{"compound": "RuCoPbO6", "space_group": "P312", "system": "neutral O vacancy, 27-atom cell, from the pure elements", "method": "DFT-PBEsol", "remark": "doubtful", "formation enthalpy [eV]": 2.29}
{"compound": "InSc2Mg", "space_group": "Cmcm", "system": "neutral Sc vacancy defect, 32-atom cell, chemical potentials of the pure elements", "method": "PET-OMat-S (machine-learned potential)", "formation enthalpy [eV]": 1.27}
{"compound": "Ni5Ge3", "space_group": "P6_3/mcm", "system": "neutral Ni self-interstitial, Ni-rich limit, 32-atom supercell", "method": "MS-B86bl", "remark": "doubtful: it includes the strain energy of another functional's geometry", "formation enthalpy [eV]": -0.18}
{"compound": "RuMn5Nb6", "space_group": "Immm", "system": "neutral Mn vacancy defect (site 1 of 3), 24-atom cell, chemical potentials of the pure elements", "method": "N12", "remark": "doubtful: it includes the strain energy of another functional's geometry", "formation enthalpy [eV]": 1.85}
{"compound": "In3CuCa3Si2", "space_group": "P31m", "system": "neutral O in an interstitial position, 27-atom cell, chemical potentials of the pure elements", "method": "DFT-PBEsol", "formation enthalpy [eV]": -3.52}
{"compound": "Pt3RuCa2Si4", "space_group": "P-4m2", "system": "neutral antisite Pt on the Si sublattice (site 2 of 3), 30-atom cell, chemical potentials of the pure elements", "method": "DFT-r2SCAN", "formation enthalpy [eV]": 0.77}
{"compound": "ordered SrAu2Ga1.5Al0.5", "space_group": "P-4m2", "system": "neutral Ga vacancy defect (5-fold site), 30-atom cell, chemical potentials of the pure elements", "method": "DFT-PBEsol", "formation enthalpy [eV]": 1.36}
{"compound": "Al6P3AsSb2", "space_group": "P3m1", "system": "neutral antisite P on the As sublattice, 48-atom cell, chemical potentials of the pure elements", "method": "TPSS", "remark": "doubtful: it includes the strain energy of another functional's geometry", "formation enthalpy [eV]": -0.27}